First-principles data

Hg13Cd2As8Cl12 (space group P21/c) by r²SCAN+rVV10 -> shear modulus 15 GPa, Young's modulus 40 GPa
CuTe (space group P4/nmm) by r²SCAN+rVV10 -> shear modulus 15 GPa, Young's modulus 40 GPa
ScTaO4 (space group I41md) by DFT (r2SCAN) -> shear modulus 100 GPa, Young's modulus 259 GPa
LaHfTaO6 (space group Pna21) by DFT (r2SCAN) -> shear modulus 85 GPa, Young's modulus 218 GPa
Ca3Au7Sn2Ge2 (space group Imm2) by DFT (r2SCAN) -> shear modulus 26 GPa, Young's modulus 72 GPa
CoBe4 (space group I4/m) by DFT (r2SCAN) -> shear modulus 119 GPa, Young's modulus 285 GPa
Ta2W2B (space group Cmcm) by DFT (r2SCAN) -> shear modulus 138 GPa, Young's modulus 356 GPa
AlSi7C8 (space group F-43m) by DFT (r2SCAN) -> shear modulus 138 GPa, Young's modulus 340 GPa
RhBi2 (space group P-1) by r²SCAN+D4 -> shear modulus 20 GPa, Young's modulus 52 GPa
V5P3N (space group P63/mcm) by DFT (r2SCAN) -> shear modulus 102 GPa, Young's modulus 262 GPa
BaCeAsP (space group F-43m) by r²SCAN+rVV10 -> shear modulus 34 GPa, Young's modulus 86 GPa
Li4ZnGa2 (space group R-3m) by DFT (r2SCAN) -> shear modulus 36 GPa, Young's modulus 84 GPa
AlSb (space group Cm) by r²SCAN+rVV10 -> shear modulus 26 GPa, Young's modulus 66 GPa [measured: AlSb (F-43m): Young's modulus 83 GPa (polycrystal, 298 K); AlSb (zincblende, F-43m): shear modulus 31.1 GPa (isotropic polycrystal average)]
HfW2N4 (space group Pmc21) by DFT (r2SCAN) -> shear modulus 96 GPa, Young's modulus 258 GPa
Sr2CaSn6N6 (space group R-3) by DFT (r2SCAN) -> shear modulus 28 GPa, Young's modulus 67 GPa
K2TlBi3 (space group P-3m1) by r²SCAN+rVV10 -> shear modulus 9 GPa, Young's modulus 23 GPa
CsGaP (space group P42/mcm) by DFT (r2SCAN) -> shear modulus 4 GPa, Young's modulus 10 GPa
Ca2(O2)F2 (space group C2/m) by r²SCAN+rVV10 -> shear modulus 46 GPa, Young's modulus 120 GPa
Na3SrO (space group P4/nmm) by DFT (r2SCAN) -> shear modulus 11 GPa, Young's modulus 26 GPa
LiVMoO6 (space group R3) by r²SCAN+rVV10 -> shear modulus 35 GPa, Young's modulus 93 GPa
MgSc4N4 (space group I4/mmm) by DFT (r2SCAN) -> shear modulus 131 GPa, Young's modulus 309 GPa
ordered Ga0.75Al0.25N (space group Cm) by DFT (r2SCAN) -> shear modulus 118 GPa, Young's modulus 296 GPa
TiCrTc2 (space group Fm-3m) by DFT (r2SCAN) -> shear modulus 121 GPa, Young's modulus 315 GPa
WOF3 (space group P212121) by r²SCAN+U -> shear modulus 27 GPa, Young's modulus 65 GPa
Ag2CdSiS4 (space group I-42m) by DFT (r2SCAN) -> shear modulus 17 GPa, Young's modulus 47 GPa
Ba2SrMgTe2S3 (space group P21/m) by r²SCAN+rVV10 -> shear modulus 17 GPa, Young's modulus 43 GPa
ZnGaAsS (space group Pmm2) by DFT (r2SCAN) -> shear modulus 41 GPa, Young's modulus 104 GPa
BaAu2Ga2 (space group I4/mmm) by r²SCAN+rVV10 -> shear modulus 20 GPa, Young's modulus 54 GPa
Sr2VMoO6 (space group P4/mmm) by DFT (r2SCAN) -> shear modulus 103 GPa, Young's modulus 261 GPa
AgPt3O6 (space group Cmmm) by DFT (r2SCAN) -> shear modulus 69 GPa, Young's modulus 186 GPa
Na2ZnSiO4 (space group C2221) by DFT (r2SCAN) -> shear modulus 26.7 GPa, Young's modulus 72 GPa
Cs2CaCdF6 (space group Fm-3m) by DFT (r2SCAN) -> shear modulus 29 GPa, Young's modulus 75 GPa